DFT results

DFT-HSE06 predicts that rhombohedral I6 Mn1 Sn1 Tl2 (R3, rhombohedral) has a theoretical band gap of 2.55 eV.
DFT-r2SCAN gives Nb2Cr3Ir (P63/mmc) (remark: With all its spins parallel, the crystal lies 46 meV per spin above this order in r2SCAN, which is far less than in the model. So its spins don't follow the model, and none of these values can be relied on) a mean spins with what they induce (Cr) of 1.31 μB.
DFT-r2SCAN predicts that tetragonal B2 Ru5 Ta1 Zr2 (P4/mbm, tetragonal) has a plasma frequency of 2.81 eV, a rms Fermi velocity of 3.98 ×10⁵ m/s, a resistivity times mean free path of 26.6 ×10⁻¹⁶ Ω m², a lowest plasma frequency of 2.72 eV, a highest plasma frequency of 2.86 eV and a resistivity times mean free path along best axis of 24.8 ×10⁻¹⁶ Ω m².
DFT-r2SCAN predicts that hexagonal Pd3 Ti1 (P63/mmc, hexagonal) has a field gradient Vzz (Ti) of -2.00 ×10²¹ V/m², a field gradient's asymmetry (Ti) of 0.00, a quadrupole coupling size (Ti) of 11.9 MHz, a highest NQR line (Ti) of 2.56 MHz, a field gradient Vzz (Pd) of 6.29 ×10²¹ V/m² and a field gradient's asymmetry (Pd) of 0.05.
GW (G0W0@r2SCAN) gives trigonal erbium oxyselenide (Er2O2Se) (P-3m1, trigonal) (remark: 4f levels left out) a theoretical band gap of 3.78 eV.
r2SCAN+U gives CaFeO(AsO4) (P212121) a shear modulus of 47.4 GPa, a Young's modulus of 119 GPa, a Poisson ratio of 0.25, a density of 4.15 g/cm³, a hydrostatic bulk modulus of 73.2 GPa and a universal anisotropy index of 0.45.
DFT-r2SCAN predicts that orthorhombic Y3 Zn11 (Immm, orthorhombic) has a resistivity times mean free path along worst axis of 22.0 ×10⁻¹⁶ Ω m².
r2SCAN+rVV10 predicts that RbNaLiAs (R3m) has an electrons per atom (filled shells, Rb 4p) of 6.0, a band centre from the valence band top (filled shells, Rb 4p) of -12.13 eV, an electrons per atom (filled shells, As 4s) of 1.7, a band centre from the valence band top (filled shells, As 4s) of -9.01 eV, an electrons per atom (filled shells, As 4p) of 4.8 and a band centre from the valence band top (filled shells, As 4p) of -0.89 eV.
DFT-HSE06 gives hexagonal Ba3 Ir1 La1 O9 Ru1 (P63mc, hexagonal) a theoretical band gap of 1.36 eV.
r2SCAN+U gives Ca5Co2Sc2O12 (C2) an electron mass (along b) of 24 m_e and an electron mass (at 19° from the normal to the bc plane) of 30 m_e.
DFT-r2SCAN predicts that tetragonal Al5 Nb2 Zr1 (I4/mmm, tetragonal) has a permittivity at 633 nm (ε1) of 4.5 and a permittivity at 633 nm (ε2) of 24.
DFT-r2SCAN gives Ca2AuSn (P4/mmm) a states at the Fermi level of 0.42 per eV per atom.